[BEEF-vdW] ordered AlP0.4As0.4Sb0.2 (space group No. 8) (remark: doubtful): electron effective mass = 0.34 electron masses
[HSE06] Rb2TeBr3ClI2 (space group No. 8) (remark: doubtful): electron effective mass = 0.61 electron masses
[r2SCAN] Sn5S6 (space group No. 12): electron effective mass = 0.55 electron masses
[r2SCAN] ordered Sr0.5Ca0.5Ge2O5 (space group No. 1) (remark: doubtful): electron effective mass = 0.35 electron masses
[LDA] Sr2Ba3CdPb2Te8 (space group No. 12): electron effective mass = 0.16 electron masses
[PBEsol] LiCuHPS4 (space group No. 1): electron effective mass = 0.66 electron masses
[rVV10] ZrS2 (space group No. 166): electron effective mass = 0.57 electron masses
[PBEsol+D3(BJ)] ordered Al0.75Ga0.25SF (space group No. 156): electron effective mass = 0.35 electron masses